crystal	symmetry	method	remark	result
In3GaAs4	P-43m	DFT (PBE)	doubtful: the k-mesh, or the interpolation on it, may be too coarse	Vickers hardness (empirical estimate) 3.149 GPa; longitudinal speed of sound in a polycrystal 3.868 km/s; transverse speed of sound in a polycrystal 1.989 km/s; elastic Debye temperature 218.1 K
scandium aluminate (ScAlO₃)	I4/mcm	WC	-	computed band gap 2.78 eV